Simulation summary

compound & space group & theory & result & expt. \\
\hline
TlPdSb2O8 & P-1, triclinic & r2SCAN meta-GGA & volumetric mass density 7.71 g/cc; cohesive energy 3.98 eV/atom & - \\
KRh2Te2 & I4/mmm, tetragonal & r2SCAN+rVV10 & magnetic moment 0.00 μB/atom & - \\
GdBO3 & P21/c, monoclinic & r2SCAN+rVV10 & formation energy from the elements -3.33 eV/atom & - \\
WOCl4 & I4 & r2SCAN+rVV10 & formation energy from the elements -1.44 eV/atom & formation enthalpy -671 kJ/mol, or -1.16 eV/atom (298 K) \\
GeSbI2 & P-3m1, trigonal & r2SCAN+rVV10 & formation energy from the elements -0.22 eV/atom & - \\
CoO2 & I41/amd, tetragonal & r2SCAN+U & volumetric mass density 4.92 g/cc; decomposition energy ΔEd (compound minus competing phases) 227 meV/atom & - \\
CoB9N9 & R3m, rhombohedral & r2SCAN meta-GGA & volumetric mass density 3.93 g/cc; decomposition energy ΔEd (compound minus competing phases) 205 meV/atom; cohesive energy 6.55 eV/atom; total DOS at the Fermi energy 0.09 per eV per atom & - \\
BaTh2PN5 & I4/mcm & G0W0 with the Bethe-Salpeter equation (from r2SCAN) & theoretical optical band gap (G0W0-BSE) 2.29 eV; lowest zero-momentum exciton energy EX (G0W0/BSE) 2.36 eV; theoretical Eb of the optical-gap exciton 0.16 eV & - \\
CuFe(CO3)2 & P-1, triclinic & r2SCAN meta-GGA & formation energy from the elements -1.32 eV/atom & - \\
Ge2As2Te5 & P-3m1 & r2SCAN+D4, harmonic & softest optical mode frequency at the Γ point (r2SCAN, negative for an unstable mode) -83 1/cm; ω_max(Γ) (r2SCAN, no LO-TO splitting) 194 1/cm; ω_min at cell-doubling q-points (r2SCAN, negative if imaginary) -57 1/cm; frequency of the most unstable phonon mode from r2SCAN (negative, or 0 if all modes are stable) -83 1/cm; highest phonon frequency calculated with r2SCAN 194 1/cm & - \\
Li5HS2 & P63/mmc, hexagonal & DFT (PBE) & B0 37 GPa & - \\
Lu3RhO6 & R-3, rhombohedral & r2SCAN meta-GGA & magnetic moment 0.00 μB/atom & - \\